DFT results

We ran r²SCAN+rVV10 on CdSn₂As₂ [R3̄m] and found that its distance between the nearest tin and arsenic atoms is 2.75 Å and its distance between the nearest cadmium and arsenic atoms is 2.89 Å.

When the (101̄1) surface plane of Ca₃Ni₇B₂ [R3̄m] (Ca-terminated, with Ni, Ca and B beneath) is calculated with r2SCAN, the WF is 2.8 eV.

We ran HSE06 on substitutional germanium on the silicon site adjacent to substitutional boron on the carbon site in 4H-carborundum and found that its total magnetisation (charge state 0) is 1 Bohr magnetons and its total magnetisation (charge state -1) is 0 Bohr magnetons.

We ran r²SCAN+rVV10 with HSE06 band edges on Cd2AsCl2 [P21/c] and found that its p-type pinning level above the valence band edge is 0.16 eV.

We ran r²SCAN with HSE06 band edges on Hg on In's site in CuHg2InS4 [Pmn21] and found that its acceptor level (-1/0) above Ev is 0.03 eV and its acceptor level (-1/0) below Ec is 0.69 eV.

When Ba₃YRu₂O₉ [P6₃/mmc] is calculated with r2SCAN, the formation energy is -2.5 eV/atom.

We ran HSE06 on the (010) surface plane of lithium titanium oxyphosphate [Pnma] (terminated by a half-occupied layer of Li, with O beneath, from the bulk band edges) and found that its ionization potential (IP) is 7.8 eV.

We ran r2SCAN on a random alloy of V0.75Mo0.25 [Im-3m] and found that its formation energy is -0.1 eV/atom.

We ran r²SCAN with HSE06 band edges on arsenic on the indium site in InGa₇As₈ [F4̄3m] (remark: further charges may be stable) and found that its number of unpaired spins in charge state +2 is 0.00 and its number of unpaired spins in charge state +1 is 1.

We ran r2SCAN on the (100) surface plane of Sr₄Hf₃SnO₁₂ [P1̄] (terminated by 2 O, with O and Sr₂HfSn beneath, from the bulk band edges) and found that its electron affinity is 1.6 eV.

When the (210) surface plane of copper ditelluride [Pa3̄] (terminated by a half-occupied layer of Cu, with 2 Te beneath) is calculated with r2SCAN, the γ_surf is 0.3 J/m2.

We ran r²SCAN+rVV10 on PoS [P1] and found that its calculated monolayer band gap is 1.32 eV and its calculated smallest direct gap of the isolated layer is 1.55 eV.

We ran HSE06 on the (110) surface of Bi4O7 [P-1] (ending in Bi over O, from the bulk band edges) and found that its electron affinity is 3.4 eV.

When substitutional niobium on the hafnium site in Hf₃ZrO₈ [I4̄2m] (site 2a at 0 0 0) is calculated with HSE06, the donor level (0/+1) above Ev is 3.89 eV, the donor level (0/+1) below Ec is 2.28 eV, the acceptor level (-1/0) above Ev is 4.43 eV and the acceptor level (-1/0) below Ec is 1.75 eV.

When interstitial calcium diffusion in zinc monoselenide (q = +2) is calculated with r2SCAN (remark: this method missed its lab check), the migration energy barrier for 3D percolation is 1.09 eV.

We ran r2SCAN on the (102) surface of Cu[B(OH)4]Cl [P4/n] (ending in Cl (out of Cu2O2H2Cl2) over H (out of OH), O (out of BO), half a plane of H, half a plane of H, O, B (out of BO), O (out of OH), Cu2O2H2Cl (out of Cu2O2H2Cl2) and OH, from the bulk band edges) and found that its ionization potential (IP) is 7.5 eV.

When the (001) surface plane of Ti3P-type Nb₃Si [P4₂/n] (Nb-terminated, with Nb and NbSi beneath) is calculated with r2SCAN, the tensile surface stress τ averaged over in-plane directions is 1.9 N/m.

We ran r2SCAN on the (010) surface of Sr2LaTa3O11 [Immm] (ending in half a plane of O over half a plane of O and Sr2LaTa3O3, from the bulk band edges) and found that its electron affinity is 3.8 eV.

When the (112̄0) surface plane of Sr₃ZnPtO₆ [R3̄c] (terminated by 2 Sr, with 2 O beneath, from the bulk band edges) is calculated with HSE06, the ionization potential (IP) is 3.9 eV.

When substitutional thulium on the indium site in CuInSiS₄ [I4̄] is calculated with r²SCAN with HSE06 band edges, the zero-phonon line for hole capture in charge state -2 is 2.50 eV, the reorganization energy for hole capture by the q = -2 defect is 0.50 eV, the mean phonon energy Eph for capture of a hole by the -2 charge state is 30 meV, the lower bound to the Huang-Rhys S factor for hole capture at a centre in charge state -2 is 17.0, the classical barrier height Eb for nonradiative h⁺ capture at q = -2 is 1.99 eV and the emission maximum assuming radiative hole capture by a center of charge -2 is 2.00 eV.

We ran r2SCAN on the (110) surface plane of AlIrO₄ [Cmmm] (terminated by a half-occupied layer of Al, with O beneath) and found that its tensile surface stress τ averaged over in-plane directions is -5.5 N/m.

We ran r²SCAN with HSE06 band edges on F on O's site in Ca2TiSnSi2O10 [P-1] (site 2i at 0.27 0.39 0.6) (remark: further charges may be stable) and found that its number of unpaired spins in charge state +1 is 0.00 and its number of unpaired spins in charge state 0 is 1.

We ran r²SCAN with HSE06 band edges on an oxygen vacancy defect in V₂WO₈ [Cm] (site 2a at 0.0 0 0.62, in the growth that favours it most) (remark: further charges may be stable) and found that its energy of defect formation with the Fermi level at the gap centre is -1.94 eV.

We ran r²SCAN with HSE06 band edges on Al on Zn's site in Mg2ZnN2 [I4/mmm] (in equilibrium with the phases into which the crystal would decompose) and found that its energy of defect formation with the Fermi level at the gap centre is 2.22 eV.